Computed values

Q: What does rev-vdW-DF2 give for AlHF₂(ads) on Mo(110) (remark: this method missed its lab check on binding energies; a bond is so stretched that an adsorbate may be little more than its pieces)?
A: The harmonic Gibbs free energy of adsorption at 10 Pa and 200 °C is -1.21 eV, the harmonic Gibbs free energy of adsorption at 10 Pa and 300 °C is -0.96 eV and the harmonic Gibbs free energy of adsorption at 10 Pa and 400 °C is -0.72 eV.

Task: estimate the rev-vdW-DF2 result for Al(Me-amd)(C₂H₅)₂ on Al₃Sc(111), mixed Al/Sc termination (Me-amd: N,N'-dimethylacetamidinate) (remark: this method missed its lab check on binding energies).
Answer: harmonic Gibbs free energy of adsorption at 10 Pa and 200 °C 0.24 eV, harmonic Gibbs free energy of adsorption at 10 Pa and 300 °C 0.59 eV and harmonic Gibbs free energy of adsorption at 10 Pa and 400 °C 0.93 eV

Task: estimate the r²SCAN+rVV10//rev-vdW-DF2 result for NH3 adsorbed on Si-terminated ZrSi2(021) (axes c < a < b) (remark: the same calculation in rev-vdW-DF2 missed its lab check on binding energies).
Answer: harmonic Gibbs free energy of adsorption at 10 Pa and 200 °C 0.16 eV, harmonic Gibbs free energy of adsorption at 10 Pa and 300 °C 0.39 eV and harmonic Gibbs free energy of adsorption at 10 Pa and 400 °C 0.61 eV

Task: estimate the optB88-vdW//rev-vdW-DF2 result for CH₂CHCCH/MoSi₂(110) (tetragonal phase, Mo/Si-terminated) (remark: the same calculation in rev-vdW-DF2 missed its lab check on binding energies).
Answer: harmonic Gibbs free energy of adsorption at 10 Pa and 200 °C -1.70 eV, harmonic Gibbs free energy of adsorption at 10 Pa and 300 °C -1.39 eV and harmonic Gibbs free energy of adsorption at 10 Pa and 400 °C -1.07 eV